Simulation summary

Formula  Space group  Case  Method  Remark  Result
Li₁₂InAl₃Sb₈  P-4  (111)-oriented surface  r2SCAN+rVV10  may be polar  γ_surf 0.59 J m⁻²
CuInPb₂  I4/mcm  (001)-oriented surface  DFT-r2SCAN  -  vacuum work function 3.84 eV
BeSiO₃  Ibam  -  DFT-HSE06  -  calculated minimum direct band gap 7.73 eV
Ti₂TaGe₂C₂  R-3m  -  DFT-r2SCAN  -  mass density 7.91 g/cc; signed distance to the hull of all other phases (positive above) 76 meV atom⁻¹; cohesive energy Ec 6.41 eV atom⁻¹; N(EF) 0.31 per eV per atom